| crystal | symmetry | theory | excess of the least direct gap over the band gap by DD-r2SCANH [eV] |
|---|---|---|---|
| β-TeO2 | Pbca | DD-r²SCANH with spin-orbit coupling | 0.00 |
| K3BaHTe2 | #107 | DD-r²SCANH with spin-orbit coupling | 0.00 |
| Li2SrTiO4 | #121 | DD-r²SCANH with spin-orbit coupling | 0.04 |
| TiWO2(PO4)2 | Pc | DD-r²SCANH with spin-orbit coupling | 0.08 |
| Na2HgSiS4 | #82 | DD-r²SCANH with spin-orbit coupling | 0.26 |
| RbAlSiTe4 | P4/nbm | DD-r²SCANH with spin-orbit coupling | 0.00 |
| CsBiMo2O8 | #164 | DD-r²SCANH with spin-orbit coupling | 0.00 |
| BaCa(CO3)2 | R-3 | DD-r²SCANH with spin-orbit coupling | 0.00 |
| Li2Ge2O5 | #37 | DD-r²SCANH with spin-orbit coupling | 0.13 |
| CsNaPbF6 | #216 | DD-r²SCANH with spin-orbit coupling | 0.00 |
| CsB3O5 | #76 | DD-r²SCANH with spin-orbit coupling | 0.00 |
| SrY2O4 | Pnma | DD-r²SCANH with spin-orbit coupling | 0.00 |
| Cs2AgRhF6 | #225 | DD-r²SCANH with spin-orbit coupling | 0.13 |
| rhombohedral double perovskite Ba2BiSbO6 | - | DD-r²SCANH with spin-orbit coupling | 1.12 |
| Sr2GaTaO6 | #225 | DD-r²SCANH with spin-orbit coupling | 0.00 |
| Na5TaO5 | #15 | DD-r²SCANH with spin-orbit coupling | 0.00 |
| MgZn5O6 | Cm | DD-r²SCANH with spin-orbit coupling | 0.00 |
| RbLuSn2O6 | #12 | DD-r²SCANH with spin-orbit coupling | 0.00 |
| CsKHfCl6 | #216 | DD-r²SCANH with spin-orbit coupling | 0.00 |
| Cs2Sb2B2O7 | #164 | DD-r²SCANH with spin-orbit coupling | 0.31 |
| KLaHg2Se4 | #164 | DD-r²SCANH with spin-orbit coupling | 0.00 |
| LiBiSe2 | R-3m | DD-r²SCANH with spin-orbit coupling | 0.00 |
| LiTaS3 | #161 | DD-r²SCANH with spin-orbit coupling | 0.18 |
| ordered Ba0.5Sr0.5TeO3 | #1 | DD-r²SCANH with spin-orbit coupling | 0.08 |